SiH(CH3)3 adsorbed on Ru(0001) with an F precoverage of 11.8 nm⁻² (slab cell with a surface area of 1.02 nm²) was studied in rev-vdW-DF2 (remark: this method missed its lab check on clean surfaces), where its Ead (negative = bound) equals -0.89 eV.
Si3H8 adsorbed on Ni-terminated δ-Ni2Si(100) (axes b < a < c) precovered with 5.7 CO per nm² (slab cell with a surface area of 1.05 nm²) was studied in rev-vdW-DF2 (remark: this method missed its lab check on clean surfaces; the layer rearranges into a higher form than its reference, and a lower one may exist; it may split as it lands), where its Ead (negative = bound) equals -1.44 eV.
Mo(CH2CHCH2)4 adsorbed on Mo(110) precovered with 9.1 CO per nm² (1.75 nm² cell) was studied in rev-vdW-DF2 (remark: this method missed its lab check on clean surfaces; includes a transfer of charge that depends on the cell, and is probably overstated), where its Ead (negative = bound) equals -0.86 eV.
Within optB88-vdW//rev-vdW-DF2, CH3CH2OH adsorbed on the Pt (111) facet (remark: the same calculation in rev-vdW-DF2 missed its lab check) is found to have an Ead (negative = bound) of -0.73 eV and a formation energy referenced to gas-phase CH4, H2O and H2 of 0.91 eV.